{"compound": "PF3 adsorbed on Al-terminated Ni2Al3(10-11)", "method": "detailed balance with unit sticking on r²SCAN+rVV10//rev-vdW-DF2", "remark": "the same calculation in rev-vdW-DF2 missed its lab check on binding energies; an adsorbate has partly split; some starts fell apart, so it may be short-lived", "log₁₀ of the desorption rate coefficient in s⁻¹ at 200 °C": -3.8, "log₁₀ of the desorption rate coefficient in s⁻¹ at 300 °C": -0.3, "log₁₀ of the desorption rate coefficient in s⁻¹ at 400 °C": 2.1}